Computed values

1. hydroxylated (-111) surface of monoclinic HfO2 with 2.3 terminal and 2.3 bridging OH groups per nm², surface Hf atom (bonded to 6 O, and to F of the adsorbate; 1.5 Å below the adsorbate-free surface's top heavy atom; one of 2 alike) beside reacted XeF2 (split into Xe (on Hf) and 2 × F (on Hf)), coverage 0.76 per nm²: PBEsol ΔSCF on r2SCAN+rVV10 geometries (remark: its lab check passed, but had no case like this; its calibration, in a metal, may not carry over; other products may be lower; less sure for a transition metal in a compound) core-level Hf 4f7/2 binding energy (from the vacuum level of the adsorbate-free surface, calibrated to one measured line) 21.00 eV